Simulation summary

compound  symmetry  system  method  remark  result
Pt6AlGa  I-42m  -  BEEF-vdW  -  density of states within about 0.4 eV of the Fermi energy 0.536 states/eV per atom
Pd3Ta  Pmmn  (100) facet, 4.5 Å thick film  r2SCAN+SOC  -  E_vac − EF 5.1 eV
titanium(IV) telluride  P6_3mc  S-for-Te substitution (S_Te) (site 1 of 2), substituted fraction x = 1/16  rev-vdW-DF2  -  density of states within about 0.4 eV of the Fermi energy 0.529 states/eV per atom
CrRbSe2  R3m  neutral Se-site vacancy (V_Se) (site 2 of 2), 28-atom supercell, referenced to the pure elements  HSE06 hybrid DFT  doubtful: it includes the strain energy of another functional's geometry  formation energy E_f 2.8 eV
MoCaBa2O6  C2/m  (010) facet, 11.7 Å thick film  HSE06 hybrid DFT  -  computed direct gap Eg,dir 3.575 eV
Y2MnAsO8  I-4m2  (100) surface, 10.6 Å film  optPBE-vdW  -  conduction band minimum below the vacuum level 5.2 eV
SrPdIn  Pnma  -  DFT-LDA  -  density of states within about 0.4 eV of the Fermi energy 0.519 states/eV per atom
FeCo4Ni4  I4/mmm  (001) surface, 5.2 Å film  HSE06 hybrid DFT  doubtful: the run may have ended in a false, metastable or unconverged electronic or spin state  magnetization M 1.7 μB/atom